Computed values

| formula | space group | case | method | remark | result |
|---|---|---|---|---|---|
| monoclinic Ga2O3 | - | native O interstitial (O(i)), spin state with total moment 1 μB for defect charge +1 and 0 μB for defect charge 0 | DD-r2SCAN | the host also self-traps holes; from an extrapolated curve; such barriers missed their lab check, and real ones can be far lower | height of the crossing point above the initial-state minimum in the configuration coordinate diagram, hole capture at q = 0 0.05 eV |
| HfZrO4 | #7 | defect pair of a vacant O site and a Si atom occupying a Hf lattice site (Va(O)–Si(Hf)), O position, neighbour shell 2 Hf + 1 Zr averaging 2.11 Å, spin moment 1 μB at q = +1, 0 μB at q = 0, metastable at q = +1 | HISS | it has rearranged away from the named sites; one charge is never the lowest (negative U); such barriers missed their lab check, and real ones can be far lower | classical electron capture barrier at charge +1 from the configuration coordinate diagram 0.40 eV; electron capture barrier from Marcus theory (initial charge state +1) 0.35 eV |
| diamond cubic Si | #227 | defect pair of N in an interstitial position and C in an interstitial position (N(i)–C(i)), spin state with total moment 1 μB for defect charge 0 and 0 μB for defect charge -1 | HSE06 | such barriers missed their lab check, and real ones can be far lower | classical electron capture barrier at charge 0 from the configuration coordinate diagram 0.10 eV; electron capture barrier from Marcus theory (initial charge state 0) 0.10 eV; nonradiative hole capture barrier in the Marcus approximation, charge state -1 before capture 1.59 eV |